Compound & System & Method & Remark & Lower bound on the transition state's imaginary frequency [cm-1] \\
\hline
(101)-oriented alpha-cristobalite SiO$_2$ with a silanol number of 4.9 OH/nm2 (all single silanols) & reaction O-Zr(NEtMe)3* + NH2 → O-Zr(NEtMe)2(NMeCHMe)* + NH3 (hydrogen abstraction by a radical; following O-H* + Zr(NEtMe)4 → O-Zr(NEtMe)3* + HNEtMe; the grafted Zr is bonded to one O and one OH of the surface), 1.63 nm² cell & r2SCAN+rVV10 & the saddle may be that of another motion; so low a frequency is only rough & 69 \\